Computed values

## HfIrSi (Pnma)
DFT (PBEsol) results
calculated band gap: 0.00 eV
expt.: band gap = 0 eV (C37 (Co2Si type), a metal, no gap)

## Ga4NiRu2Y (#166), using the YCo2NiGa4 cell parameters
HSE03 results
calculated band gap: 0.00 eV

## Cu4NiS5 (#82)
MACE-MPA-0 (machine-learned potential) results
lowest optical phonon at the zone centre (negative if imaginary): 82.55 cm⁻¹

## HgAg2GeSeTe3 (#39), Cm-type order, 42% pairs of dissimilar atoms
DFT (r2SCAN) results
calculated band gap: 0.00 eV